Simulation summary

| Compound | Symmetry | Functional | Magnetisation [T] | Spin polarisation at Fermi level [%] |
|---|---|---|---|---|
| tetragonal Mg<sub>14</sub>CoCrO<sub>16</sub> | P4/mmm, #123 | r2SCAN+U | 0.23 | -58 |